DFT results

[r2SCAN] CrP4 in C2/c: formation energy from the elements = -0.32 eV per atom